DFT results

When a complex of the C self-interstitial and the O interstitial in 4H-SiC (net magnetization 1 μB (q = -1), 0 μB (q = -2)) is calculated with HISS (remark: the carrier moves to other atoms on the way, and a lower barrier may exist; such barriers missed their lab check, and real ones can be far lower), the Marcus barrier for valence-band hole capture by the -2 charge state is 2.09 eV.

When a complex of Bi at a substitutional site and the C interstitial in diamond cubic Si [Fd-3m] (spin state with total moment 0 μB for defect charge +1 and 1 μB for defect charge 0, metastable form of the defect at charge 0) is calculated with DD-r2SCAN (remark: such barriers missed their lab check, and real ones can be far lower), the Marcus barrier for valence-band hole capture by the 0 charge state is 0.41 eV.

We ran DFT-r2SCAN on Ti on Hf's site next to interstitial H in monoclinic HfO2 [P21/c] (net spin 0 μB at charge -1 and 1 μB at charge -2, in a metastable form at charge -1) (remark: one charge is never the lowest (negative U); the pair isn't bound at some charges; such barriers missed their lab check, and real ones can be far lower) and found that its activation barrier for capture of an electron at charge -1, Marcus model is 0.01 eV.

When Ta on Hf's site next to interstitial H in HfZrO4 [Pc] (net spin 0 μB at charge +2 and 1 μB at charge +1) is calculated with DFT-HSE06 (remark: one charge is never the lowest (negative U); the pair isn't bound at some charges; such barriers missed their lab check, and real ones can be far lower), the activation barrier for capture of an electron at charge +2, Marcus model is 0.02 eV.

We ran DFT-HSE06 on S on C's site in C [Fd-3m] (net spin 1 μB at charge +1 and 0 μB at charge 0) (remark: other motions may carry the capture; such barriers missed their lab check, and real ones can be far lower) and found that its activation barrier for capture of an electron at charge +1, Marcus model is 0.43 eV.